First-principles data

| Compound | Symmetry | Case | Method | Theoretical occupied-unoccupied gap [eV] |
|---|---|---|---|---|
| SrTiSi2O7 | Cmcm, orthorhombic | Sb_Si, 1 out of 8 | r2SCAN-L | 0.980 |